DFT results

Task: estimate the harmonic transition-state theory on r²SCAN+rVV10//rev-vdW-DF2 result for the reaction Ru(EtCp)(dmpd)* → Ru(cyclo[C(CHCH3)CHCHCHCH])(dmpd)* + H* on Ru(0001) precovered with 3.8 NH per nm² (1.59 nm² cell, dmpd: 2,4-dimethylpentadienyl) (remark: the same calculation in rev-vdW-DF2 missed its lab check on clean surfaces' barriers; any barrier to entering the layer is left out; may be too fast, as any rise to the separated fragments isn't counted).
Answer: log10 of the reactive uptake coefficient at 300 °C, excluding site blocking by the layer 0.0